When a Zn atom (bonded to 5 O; 2.82 Å from the defect) at interstitial H (charge -1; as a hydroxyl; nearest metals Zn at 2.3 Å, Zn at 2.3 Å, Zn at 2.4 Å, Zn at 2.4 Å and Zn at 2.5 Å) in amorphous Ga-Zn oxide (Ga:Zn = 1:5) is calculated with LAK on r²SCAN geometries (remark: such values missed their lab check; a learned potential made the glass; it may ionize in a larger cell; metals trap two of the electrons, and in HSE06 such forms are almost never as stable as charge +1; includes a lasting rearrangement of the glass), the zinc-67 quadrupolar coupling C_Q is -12.9 MHz.
When a Zn atom (bonded to 4 O; 2.98 Å from the defect) at interstitial H (charge -1; as H on metal; nearest metals Zn at 1.7 Å, Ga at 1.8 Å, Ga at 2.7 Å, Zn at 2.8 Å and Zn at 3.0 Å) in a-Ga-Zn-O (cation ratio Ga:Zn = 1:2) is calculated with DFT-r2SCAN (remark: such values missed their lab check; a learned potential made the glass; usually not the lowest form at this charge; includes a lasting rearrangement of the glass), the zinc-67 quadrupolar coupling C_Q is 25.5 MHz and the η (EFG) is 0.77.